DFT results

Ca2In2SbAs (Pm) | SCAN (remark: doubtful: it includes the strain energy of another functional's geometry) | mixing energy relative to CaInSb and CaInAs in the R3m structure: 11.55 meV per atom